compound & symmetry & case & functional & remark & result \\
\hline
4H-SiC & P63mc & P on C's site next to a vacancy of Si, on the hexagonal site of Si and the quasi-cubic site of C, net spin 0 μB at charge -1 and 1 μB at charge -2, in a metastable form at charge -2 & r2SCAN & the same atoms are lower as another defect; such energies were too low in their lab check & vertical optical ionization energy, electron to the conduction band, initial charge state -2 0.86 eV; vertical emission energy for radiative hole capture at charge state -2 1.74 eV \\
Si-doped polar orthorhombic Hf0.5Zr0.5O2 (Pca2₁) with Si on 6.25% of cation sites & - & clamped to the polar phase's (111) plane at 0% biaxial strain, in its own lowest orientation, one quasi-random Hf15Zr15Si2O64 cell & HSE06 on r2SCAN+rVV10 geometries & not checked against measurements & E_HOMO − E_HOMO(polar Pca2_1 film), anion-aligned 0.00 eV; CBO with respect to the polar Pca21 film, aligned at the anions 0.00 eV \\
hydroxylated (-111) surface of monoclinic ZrO2 with 4.5 bridging OH groups per nm² & - & surface O atom (bonded to H and Zr, and to Zr of the adsorbate; 0.2 Å above the adsorbate-free surface's top heavy atom) beside the adsorbed product of the step (O)2Zr(NMe2)2* + H2O → (O)2Zr(NMe2)(OH)* + HNMe2 (earlier: Zr(NMe2)4 binds at O-H and loses NMe2 as HNMe2, then the grafted group loses NMe2 as HNMe2 to another O-H), coverage 0.75 per nm² & r2SCAN on r2SCAN+rVV10 geometries & the product may have lower forms & net Bader charge of the oxygen atom in the ground state -1.31 e; Q_Bader of O (final state, incl. core-hole charge) -0.83 e \\
quartz (SiO2) & P3221 & C-for-Si substitution neighboring a N-for-O substitution (CSi–NO), charge -1, C1 symmetry, local vibrational mode: the 2nd highest of 4, in a phonon gap & r2SCAN & the structure may be metastable in r2SCAN & fractional contribution to the mode kinetic energy from a Si atom in the neighbourhood of the defect 0.03; angle between the c axis and the displacement of the defect C atom 44 degrees \\